methylated amorphous SiO2 with 2.8 × 10¹⁴ Si-CH3/cm² and 1.4 × 10¹⁴ OH/cm² (SiOCH model), reaction MeSH → SMe* + H* (by S-H scission, opening one of the surface's Si-O bonds; MeSH = methanethiol), 1.45 nm² periodic slab, gas held at 10 Pa / transition-state theory on ωB97M-V//r2SCAN+rVV10 (remark: r2SCAN+rVV10 missed its lab check on sticking probabilities; one patch of a glass that a learned potential made; the product can fall back, so it assumes a further step that takes 1 s; the slab may have a lower form) / lg(r_net / s⁻¹) per site, competing pathways excluded, T = 150 °C: -12.8 / lg(r_net / s⁻¹) per site, competing pathways excluded, T = 250 °C: -11.8 / lg(r_net / s⁻¹) per site, competing pathways excluded, T = 350 °C: -11.9 / lg(r_net / s⁻¹) per site, competing pathways excluded, T = 450 °C: -12.1